DFT results

Calculations on ThP2O7 in P212121 with r2SCAN meta-GGA yield an electron polaron migration barrier of 0.51 eV.